Experimentally, MoP (P-6m2) has a density of 7.34 g/cm³. We ran r2SCAN on MoP (molybdenum monophosphide) (space group P6$_3$/mmc, No. 194) and found that its ρ$_{calc}$ is 7.29 g/cm3, its cohesive energy of the solid is 5.16 eV per atom and its density of states at the Fermi level is 0.43 per eV per atom.
We ran r2SCAN on Rb$_3$Co$_2$H$_9$ (space group C2/m, No. 12) and found that its ρ$_{calc}$ is 3.49 g/cm3 and its cohesive energy of the solid is 2.46 eV per atom.
When LuRh$_3$B$_2$ (space group P6/mmm, No. 191) is calculated with PBEsol, the ρ$_{calc}$ is 11.04 g/cm3 and the density of states at the Fermi level is 0.35 per eV per atom.
We ran r2SCAN+rVV10 on Ba2BeCl6 (space group Fm-3m) and found that its ρ$_{calc}$ is 3.94 g/cm3, its formation energy ΔE$_{cp}$ relative to the most competing phases is 109 meV per atom and its cohesive energy of the solid is 4.29 eV per atom.
We ran r2SCAN+rVV10 on Ba$_6$(Te$_2$O$_6$)(TeO$_3$)$_2$Br$_4$ (space group C2/m, No. 12) and found that its ρ$_{calc}$ is 5.39 g/cm3, its formation energy ΔE$_{cp}$ relative to the most competing phases is -43 meV per atom and its cohesive energy of the solid is 4.73 eV per atom.
We ran r2SCAN on Li$_2$ZnSnTe$_4$ (space group I$\bar{4}$, No. 82) and found that its ρ$_{calc}$ is 4.66 g/cm3, its formation energy ΔE$_{cp}$ relative to the most competing phases is -17 meV per atom and its cohesive energy of the solid is 2.80 eV per atom.
When K$_2$PdH$_8$F$_{12}$ (space group P$\bar{1}$, No. 2) is calculated with r2SCAN+rVV10, the ρ$_{calc}$ is 2.53 g/cm3 and the cohesive energy of the solid is 3.45 eV per atom.
We ran rev-vdW-DF2 on ScSeCl (space group Pmmn, No. 59) and found that its ρ$_{calc}$ is 3.58 g/cm3 and its formation energy ΔE$_{cp}$ relative to the most competing phases is 14 meV per atom.
When PdAuPb$_2$ (space group P$\bar{3}$m1, No. 164) is calculated with r2SCAN, the ρ$_{calc}$ is 12.51 g/cm3, the formation energy ΔE$_{cp}$ relative to the most competing phases is -2 meV per atom and the density of states at the Fermi level is 0.38 per eV per atom.
We ran r2SCAN+rVV10 on rhombohedral NHF6 (space group R3m) and found that its ρ$_{calc}$ is 2.20 g/cm3 and its cohesive energy of the solid is 2.27 eV per atom.
We ran r2SCAN on Ta2MoB2 (space group P4/mbm) and found that its ρ$_{calc}$ is 13.14 g/cm3, its formation energy ΔE$_{cp}$ relative to the most competing phases is -56 meV per atom, its cohesive energy of the solid is 7.55 eV per atom and its density of states at the Fermi level is 0.21 per eV per atom.
When RbAsH$_2$ (space group C2, No. 5) is calculated with r2SCAN+rVV10, the ρ$_{calc}$ is 2.94 g/cm3, the formation energy ΔE$_{cp}$ relative to the most competing phases is -14 meV per atom and the cohesive energy of the solid is 2.45 eV per atom.